DFT results

Calculations on an ordered monolayer of the thiol C11H24S (R-SH → RS* + H*, R = undecyl, H* on a surface anion) on bare monoclinic HfO2(001) (3.79 molecules per nm², 1 per cell) with rev-vdW-DF2 (remark: this kind of calculation missed its lab check; such tilts were far too large) yield a tilt of the tails from the surface normal of 49 degrees.